DFT results

PBEsol gives PbSi$_5$Ge$_6$ (P3m1) (under 0.5 GPa) a density of states N(E) averaged over approximately E$_F$ ± 0.4 eV of 0.170 states/eV per atom.

rMS-RPBEl gives NiFe$_3$ (Cmmm) a net magnetization of 2.0 μB per atom.